## a-In-Zn-O (cation ratio In:Zn = 1:3), Zn atom (bonded to 4 O; 3.71 Å from the defect) at an O vacancy holding one H (charge +1; as H on metal; the missing O was bonded to 1 In and 3 Zn; nearest metals Zn at 1.8 Å, In at 2.1 Å, Zn at 2.5 Å, Zn at 2.6 Å and Zn at 2.9 Å)
HSE06 on r2SCAN geometries results
remark: such values missed their lab check; a learned potential made the glass
⁶⁷Zn quadrupolar coupling constant C_Q: 18.0 MHz

## non-crystalline In–Ga–Zn oxide with [In]:[Ga]:[Zn] = 1:1:2, Zn atom (bonded to 4 O; 3.54 Å from the defect) at an O vacancy (charge 0; the missing O was bonded to 1 In and 2 Zn; nearest metals Zn at 1.9 Å, Zn at 2.0 Å, Ga at 2.7 Å, In at 2.7 Å and Zn at 3.5 Å)
LAK on r2SCAN geometries results
remark: such values missed their lab check; a learned potential made the glass
⁶⁷Zn quadrupolar coupling constant C_Q: 42.4 MHz

## amorphous In-Ga-Zn oxide (In:Ga:Zn = 2:1:3), Zn atom (bonded to 5 O; 3.28 Å from the defect) at an O vacancy holding one H (charge -1; as H on metal; the missing O was bonded to 2 In and 1 Ga; nearest metals In at 1.9 Å, Ga at 1.9 Å, In at 2.4 Å, Zn at 2.6 Å and Zn at 3.3 Å)
r2SCAN results
remark: such values missed their lab check; a learned potential made the glass; it may ionize in a larger cell; metals trap two of the electrons, and in HSE06 such forms are almost never as stable as charge +1
⁶⁷Zn quadrupolar coupling constant C_Q: -11.6 MHz
EFG asymmetry parameter η: 0.63

## a-Ga-Zn-O (cation ratio Ga:Zn = 2:1), Zn atom (bonded to 4 O; 3.73 Å from the defect) at an O vacancy with one H 2.3 Å away (charge -1; as H on metal; the missing O was bonded to 2 Ga and 1 Zn; the metals nearest to the vacant site are Zn at 1.2 Å, Ga at 1.7 Å, Ga at 2.5 Å, Ga at 3.0 Å and Ga at 3.1 Å)
LAK on r2SCAN geometries results
remark: such values missed their lab check; a learned potential made the glass; metals trap two of the electrons
⁶⁷Zn quadrupolar coupling constant C_Q: 24.7 MHz

## a-InGaZnO<sub>4</sub> (low density, 4.75 g/cc), Zn atom (bonded to 4 O; 3.60 Å from the defect) at an O vacancy (charge +2; the missing O was bonded to 3 In and 1 Ga; nearest metals In at 2.0 Å, In at 2.2 Å, Ga at 2.4 Å, In at 2.8 Å and Zn at 3.6 Å)
LAK on r2SCAN geometries results
remark: such values missed their lab check; a learned potential made the glass; includes a lasting rearrangement of the glass
⁶⁷Zn quadrupolar coupling constant C_Q: -16.9 MHz

## amorphous In-Ga-Zn oxide (In:Ga:Zn = 1:3:6), Zn atom (bonded to 3 O at 1.85 to 1.89 Å), defect-free, quenched sample 5
LAK on r2SCAN geometries results
remark: such values missed their lab check; a learned potential made the glass
⁶⁷Zn quadrupolar coupling constant C_Q: 61.7 MHz

## a-Ga-Zn-O (cation ratio Ga:Zn = 1:5), Zn atom (neighbours O at 1.97, 1.97 and 2.03 Å; H at 1.61 Å; nearest metal Zn at 2.76 Å; 1.61 Å from the defect) at interstitial H (charge -1; as H on metal; nearest metals Zn at 1.6 Å, Zn at 1.7 Å, Ga at 3.3 Å, Zn at 3.4 Å and Zn at 3.5 Å)
r2SCAN results
remark: such values missed their lab check; a learned potential made the glass; usually not the lowest form at this charge; includes a lasting rearrangement of the glass
⁶⁷Zn quadrupolar coupling constant C_Q: 23.8 MHz
EFG asymmetry parameter η: 0.60

## a-In-Zn-O (cation ratio In:Zn = 1:2), Zn atom (bonded to 4 O; 2.87 Å from the defect) at an O vacancy (charge +2; the missing O was bonded to 1 In and 3 Zn; nearest metals Zn at 2.5 Å, In at 2.8 Å, Zn at 2.9 Å, Zn at 3.0 Å and Zn at 3.1 Å)
HSE06 on r2SCAN geometries results
remark: such values missed their lab check; a learned potential made the glass
⁶⁷Zn quadrupolar coupling constant C_Q: 32.6 MHz